First-principles data

Calculations on the aqueous cleavage of the Si-O bond of SiF-O at a corner of the cage Si4O6, whose other corners bear H (a cluster model of SiO2) by F⁻ (3 extra explicit H2O, [etchant] = 1 M, associative pathway) with ωB97M-V/C-PCM//B3LYP-D4 (remark: this method missed its lab check) yield a Gibbs free energy of association of the separated reactants into the reactant complex at 25 °C of 46.3 kJ/mol, a ΔG(INT) vs. separated reactants (adduct, 25 °C) of -18.5 kJ/mol, a relative free energy of TS2 at 25 °C (Si-O cleavage, separated reactants taken as zero) of -3.9 kJ/mol and a Gibbs free energy change from the separated reactants to the product complex at 25 °C of -82.6 kJ/mol.
Calculations on the aqueous cleavage of the Si-H bond of Si(OSiH3)3-H (a cluster model of silicon's native oxide) by F⁻ with NH4⁺ (microsolvated by 3 additional H2O, c(preassociated etchant) = 1 mol/L, associative path) with LC-ωPBE-D3(BJ)/SMD//B3LYP-D4 (remark: this method missed its lab check) yield a Gibbs free energy of association of the separated reactants into the reactant complex at 25 °C of 26.2 kJ/mol, a G(TS1) − G(separated reactants) for Si–F formation at 25 °C of 40.5 kJ/mol, a ΔG(INT) vs. separated reactants (adduct, 25 °C) of 34.3 kJ/mol, a ΔG‡ of TS2 measured from the separated reactants at 25 °C (Si–H scission and 2 H transfers) of 81.7 kJ/mol and a Gibbs free energy change from the separated reactants to the product complex at 25 °C of -49.7 kJ/mol.
Calculations on acid hydrolysis of the Sc–O bond in the Sc2O3 cluster model Sc(OH)F(H2O)-OSc(OH)2(H2O) by aqueous H3O⁺ (3 additional explicit water molecules, 1 M etchant, hydrolysis) with ωB97M-V/C-PCM//B3LYP-D4 (remark: this method missed its lab check; includes the metal's uptake of water; the metal may hold too few waters; forms with a further bridge, which can be much lower, were left out) yield a Gibbs free energy of association of the separated reactants into the reactant complex at 25 °C of -143.3 kJ/mol, a free energy barrier to Sc–O bond breaking measured from the isolated reactants at 25 °C of -68.7 kJ/mol and a Gibbs free energy change from the separated reactants to the product complex at 25 °C of -76.5 kJ/mol.
With ωB97M-V/SMD//B3LYP-D4, we obtain for the aqueous Si(OSiH3)2(OH)-OSiH3 + NH2O⁻ reaction (Si–O cleavage, SiO2 cluster model) (3 extra explicit H2O, [etchant] = 1 M, associative pathway) (remark: this method missed its lab check) a Gibbs free energy of association of the separated reactants into the reactant complex at 25 °C of -28.1 kJ/mol, a Gibbs energy change at 25 °C on going from the separated reactants to transition state 1 (Si-O formation accompanied by 2 H transfers) of 33.9 kJ/mol, a Gibbs free energy of the first intermediate (adduct) relative to the separated reactants at 25 °C of -11.3 kJ/mol, a ΔG(separated reactants → transition state 2) for forming the Si–O bond at 25 °C of 34.6 kJ/mol, a G(INT2, adduct) − G(separated reactants) at 25 °C of 20.9 kJ/mol and a ΔG‡ for Si-O cleavage with H transfer via TS3 measured from the separated reactants at 25 °C of 28.4 kJ/mol.
With PBE0-D3(BJ)/SMD//B3LYP-D4, we obtain for Si–N acid hydrolysis with H3O⁺(aq) at Si(NH2)2-NH in cyclo-Si(NH2)2NH(SiH2NH)2 (Si3N4 cluster model) (3 extra explicit H2O, [etchant] = 1 M, associative pathway) (remark: this method missed its lab check) a Gibbs free energy of association of the separated reactants into the reactant complex at 25 °C of -27.9 kJ/mol, a G(TS1) − G(separated reactants) for Si–O formation at 25 °C of 8.1 kJ/mol, a Gibbs free energy of the first intermediate (adduct) relative to the separated reactants at 25 °C of -7.4 kJ/mol, a Gibbs energy ΔG at 25 °C of transition state 2 (2 hydrogen transfers) referenced to infinitely separated reactants of 6.3 kJ/mol, a G(INT2, adduct) − G(separated reactants) at 25 °C of -17.8 kJ/mol and a G_rel of the 3rd TS (2 H transfers, T = 25 °C, separated reactants as reference) of 3.5 kJ/mol.
Calculations on water-induced Si–H scission in the Si model cluster Si(SiH3)2(OH)-H under aqueous conditions (associative route in pure H₂O, 3 explicit waters in addition to the reactants) with r²SCAN-D4/SMD//B3LYP-D4 (remark: this method missed its lab check) yield a Gibbs free energy of association of the separated reactants into the reactant complex at 25 °C of 8.0 kJ/mol, a ΔG(INT) vs. separated reactants (adduct, 25 °C) of 80.8 kJ/mol, a Gibbs free energy of TS2 (Si–H bond cleavage with H transfer) relative to the separated reactants at 25 °C of 81.5 kJ/mol and a Gibbs free energy change from the separated reactants to the product complex at 25 °C of -62.6 kJ/mol.
With PBE0-D3(BJ)/SMD//B3LYP-D4, we obtain for rupture of the In–O bond of In(OH)2(H2O)-OIn(OH)2(H2O) (a molecular model of In2O3) on attack by acetic acid in water (pathway with the entering group first bound to the metal, at 1 M etchant with 3 more explicit waters) (remark: this method missed its lab check; includes the metal's uptake of water; the metal may hold too few waters; forms with a further bridge, which can be much lower, were left out) a Gibbs free energy of association of the separated reactants into the reactant complex at 25 °C of -51.4 kJ/mol, a G(TS1) − G(separated reactants) for In–O formation at 25 °C of -39.3 kJ/mol, a G_rel of the intermediate after coordination of a new non-water ligand to the metal and before bond cleavage (25 °C, reference: separated reactants) of -65.0 kJ/mol, a Gibbs energy of the second transition state relative to the separated reactants (In-O forms and In-O breaks, 25 °C) of -32.1 kJ/mol and a Gibbs free energy change from the separated reactants to the product complex at 25 °C of -47.0 kJ/mol.
Calculations on the aqueous silicon nitride etch step in which water breaks the Si-N bond of the model cluster SiF3-NHSiH3 with the help of ethylene diamine (3 extra explicit H2O, [etchant] = 1 M, associative pathway) with PBE0-D3(BJ)/SMD//B3LYP-D4 (remark: this method missed its lab check) yield a Gibbs free energy of association of the separated reactants into the reactant complex at 25 °C of 19.5 kJ/mol, a Gibbs free energy of the first intermediate (adduct) relative to the separated reactants at 25 °C of -5.6 kJ/mol, a Gibbs energy ΔG at 25 °C of transition state 2 (2 hydrogen transfers) referenced to infinitely separated reactants of -9.5 kJ/mol, a G(INT2, adduct) − G(separated reactants) at 25 °C of -52.5 kJ/mol, a ΔG(separated reactants → H-transfer TS3) at 25 °C of -12.3 kJ/mol and a relative Gibbs energy of intermediate 3 (adduct, 25 °C, separated reactants = 0) of -21.8 kJ/mol.
Calculations on the aqueous cleavage of the Hf-O bond of Hf(OH)3-OY(OH)2(H2O) (a cluster model of doped or mixed HfO2) by HCl (3 further explicit waters, etchant at 1 mol/L, its parts already together, a path on which the metal first binds the new group) with ωB97M-V/C-PCM//B3LYP-D4 (remark: this method missed its lab check; includes the metal's uptake of water; the metal may hold too few waters; forms with a further bridge, which can be much lower, were left out) yield a Gibbs free energy of association of the separated reactants into the reactant complex at 25 °C of -196.1 kJ/mol, a G(TS1) − G(separated reactants) for Hf–Cl formation at 25 °C of -182.9 kJ/mol, a G_rel of the intermediate after coordination of a new non-water ligand to the metal and before bond cleavage (25 °C, reference: separated reactants) of -206.7 kJ/mol, a relative free energy of TS2 at 25 °C (Hf-O cleavage, separated reactants taken as zero) of -119.1 kJ/mol and a Gibbs free energy change from the separated reactants to the product complex at 25 °C of -123.3 kJ/mol.
With LC-ωPBE-D3(BJ)/SMD//B3LYP-D4, we obtain for In-N bond breaking by HCl(aq) in InN modeled as an InCl2(H2O)-NH2 cluster (3 additional explicit water molecules, 1 M preassociated etchant, incoming ligand binds to the metal first) (remark: this method missed its lab check; includes the metal's uptake of water; the metal may hold too few waters) a Gibbs free energy of association of the separated reactants into the reactant complex at 25 °C of -52.7 kJ/mol, a G(TS1) − G(separated reactants) for In–Cl formation at 25 °C of -28.2 kJ/mol, a G_rel of the intermediate after coordination of a new non-water ligand to the metal and before bond cleavage (25 °C, reference: separated reactants) of -58.7 kJ/mol, a relative free energy of TS2 at 25 °C (In-N cleavage, separated reactants taken as zero) of -7.9 kJ/mol and a Gibbs free energy change from the separated reactants to the product complex at 25 °C of -42.4 kJ/mol.
Calculations on the aqueous cleavage of the Si-O bond of SiF3-OSO2OH (a cluster model of SiO2 in sulfuric acid) by water (helped by H3PO4) (3 extra explicit H2O, [etchant] = 1 M, associative pathway) with ωB97M-V/SMD//B3LYP-D4 (remark: this method missed its lab check) yield a Gibbs free energy of association of the separated reactants into the reactant complex at 25 °C of -45.1 kJ/mol, a G(TS1) − G(separated reactants) for Si–O formation at 25 °C of -31.0 kJ/mol, a Gibbs free energy of the first intermediate (adduct) relative to the separated reactants at 25 °C of -51.8 kJ/mol, a ΔG(separated reactants → transition state 2) for forming the Si–O bond at 25 °C of -28.5 kJ/mol, a G(INT2, adduct) − G(separated reactants) at 25 °C of -63.4 kJ/mol and a relative Gibbs energy of intermediate 3 (adduct, 25 °C, separated reactants = 0) of -50.3 kJ/mol.
With LC-ωPBE-D3(BJ)/SMD//B3LYP-D4, we obtain for the oxidation of the Si-Si bond in the silicon cluster model SiF3-Si(SiH3)3 by H2O2 in aqueous solution (3 more waters included explicitly, 1 mol dm⁻³ etchant, oxidation proceeds stepwise) (remark: this method missed its lab check) a Gibbs free energy of association of the separated reactants into the reactant complex at 25 °C of 32.9 kJ/mol, a G_rel of the Si–O bond-forming, H-transfer transition state TS1 (25 °C, zero at separated reactants) of 33.2 kJ/mol, a ΔG(INT) vs. separated reactants (adduct, 25 °C) of 28.8 kJ/mol, a G(TS2) − G(separated reactants) for Si–O bond making, Si–Si and O–O bond breaking and H transfer at 25 °C of 74.5 kJ/mol and a Gibbs free energy change from the separated reactants to the product complex at 25 °C of -485.5 kJ/mol.
With PBE0-D3(BJ)/SMD//B3LYP-D4, we obtain for the acid hydrolysis of the Si-O bond in the silicon oxynitride cluster model Si(NHSiH3)(OSiH3)(OH)-OSiH3 by aqueous H3O⁺ (3 extra explicit H2O, [etchant] = 1 M, associative pathway) (remark: this method missed its lab check) a Gibbs free energy of association of the separated reactants into the reactant complex at 25 °C of 24.0 kJ/mol, a G(TS1) − G(separated reactants) for Si–O formation at 25 °C of 52.1 kJ/mol, a Gibbs free energy of the first intermediate (adduct) relative to the separated reactants at 25 °C of 32.5 kJ/mol, a G(INT2, adduct) − G(separated reactants) at 25 °C of 39.7 kJ/mol, a ΔG(separated reactants → H-transfer TS3) at 25 °C of 49.2 kJ/mol and a relative Gibbs energy of intermediate 3 (adduct, 25 °C, separated reactants = 0) of 51.4 kJ/mol.
With r²SCAN-D4/SMD//B3LYP-D4, we obtain for the aqueous cleavage of the Ge-O bond of Ge(GeH3)3-OH (a cluster model of germanium) by F⁻ (3 extra explicit H2O, [etchant] = 1 M, associative pathway) (remark: this method missed its lab check) a Gibbs free energy of association of the separated reactants into the reactant complex at 25 °C of 22.5 kJ/mol, a ΔG(INT) vs. separated reactants (adduct, 25 °C) of 44.6 kJ/mol, a G_rel of transition state 2 (H transfer and Ge–O bond rupture, 25 °C, zero at the isolated reactants) of 67.4 kJ/mol and a Gibbs free energy change from the separated reactants to the product complex at 25 °C of 55.7 kJ/mol.
Calculations on the aqueous cleavage of the Sn-O bond of Sn(CH3)(OH)2-OSn(OH)2CH3 (a cluster model of a tin-oxo resist) by F⁻ (pathway with the entering group first bound to the metal, at 1 M etchant with 3 more explicit waters) with PBE0-D3(BJ)/SMD//B3LYP-D4 (remark: this method missed its lab check; includes the metal's uptake of water; the metal may hold too few waters; forms with a further bridge, which can be much lower, were left out) yield a Gibbs free energy of association of the separated reactants into the reactant complex at 25 °C of 12.1 kJ/mol, a G_rel of the intermediate after coordination of a new non-water ligand to the metal and before bond cleavage (25 °C, reference: separated reactants) of -20.7 kJ/mol, a relative free energy of TS2 at 25 °C (Sn-O cleavage, separated reactants taken as zero) of 11.0 kJ/mol and a Gibbs free energy change from the separated reactants to the product complex at 25 °C of 1.0 kJ/mol.
With LC-ωPBE-D3(BJ)/SMD//B3LYP-D4, we obtain for Si-Si bond cleavage in Si(SiH3)(OH)2-SiH3 (a cluster model of silicon) by HF2⁻ in aqueous solution (3 extra explicit H2O, [etchant] = 1 M, associative pathway) (remark: this method missed its lab check) a Gibbs free energy of association of the separated reactants into the reactant complex at 25 °C of 15.6 kJ/mol, a Gibbs energy change at 25 °C on going from the separated reactants to transition state 1 (Si-F formation accompanied by 2 H transfers) of 50.3 kJ/mol, a Gibbs free energy of the first intermediate (adduct) relative to the separated reactants at 25 °C of 36.6 kJ/mol, a ΔG_TS2 (Si-Si breaking, T = 25 °C, relative to the free reactants) of 71.0 kJ/mol, a relative Gibbs energy ΔG of INT2 (bond cleaved, incoming group bound to the central atom, 25 °C, separated reactants as zero) of 54.1 kJ/mol and a Gibbs free energy change from the separated reactants to the product complex at 25 °C of -94.0 kJ/mol.